With DFT (r2SCAN), we obtain for interstitial oxygen (O_{i}) in ferroelectric orthorhombic hafnium oxide (spin-polarized, total moment 1 μB at charge state +1 and 0 μB at charge state 0) (remark: one charge is never the lowest (negative U); from an extrapolated curve; such values missed their lab check) a lattice relaxation energy in charge state +1, starting from the relaxed structure of charge state 0 of 0.76 eV and an electron–phonon coupling strength (Huang–Rhys factor) in charge state +1, from the geometry of charge state 0 of 23.

With DFT (r2SCAN), we obtain for an arsenic substitutional on oxygen (As_{O}) in bixbyite indium oxide (spin-polarized, total moment 1 μB at charge state +2 and 0 μB at charge state +1) (remark: it has rearranged away from the named sites; one charge is never the lowest (negative U); such values missed their lab check) a lattice relaxation energy in charge state +2, starting from the relaxed structure of charge state +1 of 0.65 eV, an electron–phonon coupling strength (Huang–Rhys factor) in charge state +2, from the geometry of charge state +1 of 21, an effective mode energy in charge state +2, one-dimensional +2/+1 configuration coordinate of 24 meV, a lattice relaxation energy in charge state +1, starting from the relaxed structure of charge state +2 of 0.71 eV, an electron–phonon coupling strength (Huang–Rhys factor) in charge state +1, from the geometry of charge state +2 of 22 and an effective mode energy in charge state +1, one-dimensional +2/+1 configuration coordinate of 26 meV.

Calculations on substitutional gold complexed with an interstitial vanadium atom in diamond cubic silicon (spin-polarized, total moment 2 μB at charge state +2 and 1 μB at charge state +1) with DD-r2SCAN (remark: may be a broken-symmetry spin state; such values missed their lab check) yield a lattice relaxation energy in charge state +2, starting from the relaxed structure of charge state +1 of 0.08 eV, an electron–phonon coupling strength (Huang–Rhys factor) in charge state +2, from the geometry of charge state +1 of 3.7, an effective mode energy in charge state +2, one-dimensional +2/+1 configuration coordinate of 22 meV, a lattice relaxation energy in charge state +1, starting from the relaxed structure of charge state +2 of 0.08 eV, an electron–phonon coupling strength (Huang–Rhys factor) in charge state +1, from the geometry of charge state +2 of 3.7 and an effective mode energy in charge state +1, one-dimensional +2/+1 configuration coordinate of 22 meV.

With DFT (r2SCAN), we obtain for a manganese substitutional on tin (Mn_{Sn}) in cassiterite (tin dioxide) (spin-polarized, total moment 3 μB at charge state 0 and 4 μB at charge state -1) (remark: one charge would lose its carrier to a band; such values missed their lab check) a lattice relaxation energy in charge state 0, starting from the relaxed structure of charge state -1 of 0.97 eV, an electron–phonon coupling strength (Huang–Rhys factor) in charge state 0, from the geometry of charge state -1 of 18, an effective mode energy in charge state 0, one-dimensional 0/-1 configuration coordinate of 49 meV, an effective mode energy in charge state -1, one-dimensional 0/-1 configuration coordinate of 45 meV and a PL band width W(0 K) for hole capture by the -1 state of 0.53 eV.

Calculations on a carbon substitutional on oxygen (C_{O}) in rock-salt magnesium oxide (net magnetization 1 μB (q = +3), 2 μB (q = +2), metastable geometry for q = +3) with DD-r2SCAN (remark: it has rearranged away from the named sites; one charge is never the lowest (negative U); such values missed their lab check) yield a lattice relaxation energy in charge state +3, starting from the relaxed structure of charge state +2 of 1.96 eV and a lattice relaxation energy in charge state +2, starting from the relaxed structure of charge state +3 of 2.66 eV.

With DD-r2SCAN, we obtain for an yttrium substitutional on aluminum (Y_{Al}) in wurtzite aluminum nitride (spin-polarized, total moment 1 μB at charge state +1 and 0 μB at charge state 0) (remark: such values missed their lab check) a lattice relaxation energy in charge state +1, starting from the relaxed structure of charge state 0 of 0.77 eV, an electron–phonon coupling strength (Huang–Rhys factor) in charge state +1, from the geometry of charge state 0 of 16, an effective mode energy in charge state +1, one-dimensional +1/0 configuration coordinate of 41 meV, a lattice relaxation energy in charge state 0, starting from the relaxed structure of charge state +1 of 0.87 eV, an electron–phonon coupling strength (Huang–Rhys factor) in charge state 0, from the geometry of charge state +1 of 17 and an effective mode energy in charge state 0, one-dimensional +1/0 configuration coordinate of 44 meV.

With DD-r2SCAN, we obtain for a tungsten substitutional on hafnium complexed with an interstitial hydrogen atom (W_{Hf}–H_{i}) in HZO (Pc) (net magnetization 1 μB (q = +2), 2 μB (q = +1), metastable geometry for q = +2) (remark: the pair isn't bound at some charges; such values missed their lab check) a lattice relaxation energy in charge state +2, starting from the relaxed structure of charge state +1 of 0.92 eV, an electron–phonon coupling strength (Huang–Rhys factor) in charge state +2, from the geometry of charge state +1 of 15, an effective mode energy in charge state +2, one-dimensional +2/+1 configuration coordinate of 56 meV, a lattice relaxation energy in charge state +1, starting from the relaxed structure of charge state +2 of 0.91 eV, an electron–phonon coupling strength (Huang–Rhys factor) in charge state +1, from the geometry of charge state +2 of 15 and an effective mode energy in charge state +1, one-dimensional +2/+1 configuration coordinate of 54 meV.

With hybrid DFT (HSE06), we obtain for a phosphorus substitutional on carbon complexed with a vacant carbon site (P_{C}–Va_{C}) in 4H-silicon carbide (first defect on the hexagonal (h) and second on the cubic (k) C site, net magnetic moment 0 μB when the charge is +1 and 1 μB when it is 0) (remark: one charge is never the lowest (negative U); such values missed their lab check) a lattice relaxation energy in charge state +1, starting from the relaxed structure of charge state 0 of 0.65 eV, an electron–phonon coupling strength (Huang–Rhys factor) in charge state +1, from the geometry of charge state 0 of 16, an effective mode energy in charge state +1, one-dimensional +1/0 configuration coordinate of 36 meV, a lattice relaxation energy in charge state 0, starting from the relaxed structure of charge state +1 of 0.52 eV, an electron–phonon coupling strength (Huang–Rhys factor) in charge state 0, from the geometry of charge state +1 of 15 and an effective mode energy in charge state 0, one-dimensional +1/0 configuration coordinate of 30 meV.

Calculations on an aluminum substitutional on silicon complexed with an arsenic substitutional on silicon (Al_{Si}–As_{Si}) in α-quartz silica (P3221) (spin-polarized, total moment 0 μB at charge state 0 and 1 μB at charge state -1) with DFT (r2SCAN) (remark: one charge is never the lowest (negative U); from an extrapolated curve; such values missed their lab check) yield a lattice relaxation energy in charge state -1, starting from the relaxed structure of charge state 0 of 2.91 eV and an electron–phonon coupling strength (Huang–Rhys factor) in charge state -1, from the geometry of charge state 0 of 75.

With hybrid DFT (HSE06), we obtain for a vacant zinc site (Va_{Zn}) in sphalerite (zinc sulfide) (spin-polarized, total moment 0 μB at charge state 0 and 1 μB at charge state -1) (remark: one charge is never the lowest (negative U); from an extrapolated curve; such values missed their lab check) a lattice relaxation energy in charge state 0, starting from the relaxed structure of charge state -1 of 1.51 eV.

Calculations on Co on Ti's site in tetragonal SrTiO3 (I4/mcm) (net spin 1 μB at charge 0 and 2 μB at charge -1, in a metastable form at charge -1) with HISS (remark: the spin is unsure; a lower electronic state was found; depends on the cell's size; may include a distortion of the host itself; such values missed their lab check) yield a lattice relaxation energy in charge state 0, starting from the relaxed structure of charge state -1 of 1.15 eV, an electron–phonon coupling strength (Huang–Rhys factor) in charge state 0, from the geometry of charge state -1 of 25, an effective mode energy in charge state 0, one-dimensional 0/-1 configuration coordinate of 39 meV, a lattice relaxation energy in charge state -1, starting from the relaxed structure of charge state 0 of 1.50 eV, an electron–phonon coupling strength (Huang–Rhys factor) in charge state -1, from the geometry of charge state 0 of 31 and an effective mode energy in charge state -1, one-dimensional 0/-1 configuration coordinate of 42 meV.

Calculations on a carbon substitutional on oxygen (C_{O}) in wurtzite zinc oxide (net magnetization 0 μB (q = +6), 1 μB (q = +5), metastable geometry for q = +6) with DD-r2SCAN (remark: one charge is never the lowest (negative U); an unsure charge correction; from an extrapolated curve; such values missed their lab check) yield a lattice relaxation energy in charge state +5, starting from the relaxed structure of charge state +6 of 1.15 eV.

With hybrid DFT (HSE06), we obtain for Mn incorporated on the Y sublattice in cubic yttria (on Y bonded to 6 O at 2.28 Å on average, magnetization 4 μB per cell at charge +2 and 3 μB per cell at charge +1) (remark: the same atoms are lower as another defect; from an extrapolated curve; such values missed their lab check) a lattice relaxation energy in charge state +2, starting from the relaxed structure of charge state +1 of 1.00 eV and an electron–phonon coupling strength (Huang–Rhys factor) in charge state +2, from the geometry of charge state +1 of 27.

Calculations on a substitutional Mn dopant in cubic diamond (carbon) (spin magnetic moments of 1 and 0 μB in charge states 0 and -1, respectively) with HISS (remark: such values missed their lab check) yield a lattice relaxation energy in charge state 0, starting from the relaxed structure of charge state -1 of 0.03 eV, an electron–phonon coupling strength (Huang–Rhys factor) in charge state 0, from the geometry of charge state -1 of 0.30, an effective mode energy in charge state 0, one-dimensional 0/-1 configuration coordinate of 95 meV, a lattice relaxation energy in charge state -1, starting from the relaxed structure of charge state 0 of 0.03 eV, an electron–phonon coupling strength (Huang–Rhys factor) in charge state -1, from the geometry of charge state 0 of 0.31 and an effective mode energy in charge state -1, one-dimensional 0/-1 configuration coordinate of 97 meV.

With DFT (r2SCAN), we obtain for a lithium substitutional on gallium complexed with a scandium substitutional on gallium (Li_{Ga}–Sc_{Ga}) in hexagonal gallium nitride (spin-polarized, total moment 2 μB at charge state 0 and 1 μB at charge state -1) (remark: the spin is unsure; from an extrapolated curve; such values missed their lab check) a lattice relaxation energy in charge state 0, starting from the relaxed structure of charge state -1 of 0.24 eV and an electron–phonon coupling strength (Huang–Rhys factor) in charge state 0, from the geometry of charge state -1 of 5.5.

Calculations on a fluorine substitutional on oxygen (F_{O}) in zircon (ZrSiO4) (spin-polarized, total moment 0 μB at charge state +1 and 1 μB at charge state 0) with hybrid DFT (HSE06) (remark: one charge is never the lowest (negative U); such values missed their lab check) yield a lattice relaxation energy in charge state +1, starting from the relaxed structure of charge state 0 of 1.00 eV, an electron–phonon coupling strength (Huang–Rhys factor) in charge state +1, from the geometry of charge state 0 of 18, an effective mode energy in charge state +1, one-dimensional +1/0 configuration coordinate of 46 meV, an effective mode energy in charge state 0, one-dimensional +1/0 configuration coordinate of 43 meV and a PL band width W(0 K) for hole capture by the 0 state of 0.58 eV.